Within PBEsol+DMFT, Co3Ni in P4/mmm, #123 is found to have a largest lasting moment of a d shell in the paramagnet of 0.787 μB, a largest instantaneous moment of a d shell of 1.612 μB and a mass enhancement of the quasiparticles of 2.170.
Mn3CoPd2 in P4/mmm, #123 was studied in PBEsol+DMFT, where its largest lasting moment of a d shell in the paramagnet equals 3.939 μB and its largest instantaneous moment of a d shell equals 4.025 μB.
CsTl2NbS4 in I-42m, #121 was studied in PBEsol+DMFT, where its largest lasting moment of a d shell in the paramagnet equals 0.048 μB and its largest instantaneous moment of a d shell equals 1.651 μB.
Within PBEsol+DMFT, CoIr3Ge2 in P-6m2, #187 is found to have a largest lasting moment of a d shell in the paramagnet of 0.240 μB, a largest instantaneous moment of a d shell of 1.440 μB and a mass enhancement of the quasiparticles of 1.217.
Within PBEsol+DMFT, Ba3V2O3S4 in P6_3, #173 is found to have a largest lasting moment of a d shell in the paramagnet of 1.957 μB, a largest instantaneous moment of a d shell of 2.370 μB and a mass enhancement of the quasiparticles of 3.426.
Within PBEsol+DMFT, Ba2MnZnO2SeS in P3m1 is found to have a largest lasting moment of a d shell in the paramagnet of 4.798 μB and a largest instantaneous moment of a d shell of 4.819 μB.
CoPt3 in Pm-3m (+1% biaxial strain in the (110) plane) was studied in PBEsol+DMFT, where its largest lasting moment of a d shell in the paramagnet equals 1.694 μB, its largest instantaneous moment of a d shell equals 1.949 μB and its mass enhancement of the quasiparticles equals 3.512.
Ba3NbFe2S9 in P-3m1 (at 2 GPa) was studied in PBEsol+DMFT, where its largest lasting moment of a d shell in the paramagnet equals 2.757 μB and its largest instantaneous moment of a d shell equals 2.971 μB.
Within PBEsol+DMFT, CuNi2AuIn2 in Cmmm is found to have a largest lasting moment of a d shell in the paramagnet of 0.078 μB, a largest instantaneous moment of a d shell of 0.963 μB and a mass enhancement of the quasiparticles of 1.264.
Within PBEsol+DMFT, vanadium phosphide (VP) in I4_1md, #109 is found to have a largest lasting moment of a d shell in the paramagnet of 0.108 μB, a largest instantaneous moment of a d shell of 1.833 μB and a mass enhancement of the quasiparticles of 1.200.
Rh2Ni7 in Fmmm, #69 was studied in PBEsol+DMFT, where its largest lasting moment of a d shell in the paramagnet equals 0.287 μB, its largest instantaneous moment of a d shell equals 1.247 μB and its mass enhancement of the quasiparticles equals 1.893.
Within PBEsol+DMFT, Ta2TiSiC4 in P3m1, #156 is found to have a largest lasting moment of a d shell in the paramagnet of 0.101 μB, a largest instantaneous moment of a d shell of 1.477 μB and a mass enhancement of the quasiparticles of 1.044.
FePt2Zn in P4/mmm, #123 (+2.4% biaxial strain parallel to (001), zero out-of-plane strain) was studied in PBEsol+DMFT, where its largest lasting moment of a d shell in the paramagnet equals 2.815 μB and its largest instantaneous moment of a d shell equals 2.968 μB.
Within PBEsol+DMFT, Ti2MnFePd2Al2 in P-4m2 is found to have a largest lasting moment of a d shell in the paramagnet of 0.735 μB, a largest instantaneous moment of a d shell of 1.859 μB and a mass enhancement of the quasiparticles of 1.728.
Within PBEsol+DMFT, FeNiAg2 in P4mm, #99 is found to have a largest lasting moment of a d shell in the paramagnet of 2.491 μB and a largest instantaneous moment of a d shell of 2.707 μB.
V5Se2 in I4/mmm, #139 (+4.5% shear, axes [100] and [001]) was studied in PBEsol+DMFT, where its largest lasting moment of a d shell in the paramagnet equals 0.260 μB, its largest instantaneous moment of a d shell equals 1.900 μB and its mass enhancement of the quasiparticles equals 1.300.
vanadium monoselenide (VSe) in P6_3/mmc, #194 ((10-10) biaxial strain, ε = -1.2%) was studied in PBEsol+DMFT (remark: not the ground state), where its largest lasting moment of a d shell in the paramagnet equals 2.932 μB and its largest instantaneous moment of a d shell equals 3.088 μB.
NaLaNiCuAs2 in P-6m2 (+1.6% biaxial strain in the (0001) plane) was studied in PBEsol+DMFT, where its largest lasting moment of a d shell in the paramagnet equals 0.173 μB, its largest instantaneous moment of a d shell equals 1.001 μB and its mass enhancement of the quasiparticles equals 1.363.
Within PBEsol+DMFT, Rh3Cu2Ag2 in Cmcm, #63 is found to have a largest lasting moment of a d shell in the paramagnet of 0.278 μB, a largest instantaneous moment of a d shell of 1.275 μB and a mass enhancement of the quasiparticles of 1.278.
Pb3ZrTiRuO9 in Amm2, #38 was studied in PBEsol+DMFT, where its largest lasting moment of a d shell in the paramagnet equals 1.521 μB and its largest instantaneous moment of a d shell equals 1.961 μB.
Within PBEsol+DMFT, Na2LiMnH6 in P-3m1, #164 is found to have a largest lasting moment of a d shell in the paramagnet of 2.209 μB and a largest instantaneous moment of a d shell of 2.490 μB.
ZrNiSi2 in Cmcm, #63 was studied in PBEsol+DMFT, where its largest lasting moment of a d shell in the paramagnet equals 0.012 μB, its largest instantaneous moment of a d shell equals 0.945 μB and its mass enhancement of the quasiparticles equals 1.018.
TiSHCl in R3m, #160 ((0001) biaxial strain, ε = +0.8%) was studied in PBEsol+DMFT, where its largest lasting moment of a d shell in the paramagnet equals 0.019 μB and its largest instantaneous moment of a d shell equals 1.488 μB.
Within PBEsol+DMFT, AgAlTiSe4 in I-4, #82 (cell parameters taken from AgAlSnSe4) is found to have a largest lasting moment of a d shell in the paramagnet of 0.032 μB and a largest instantaneous moment of a d shell of 1.483 μB.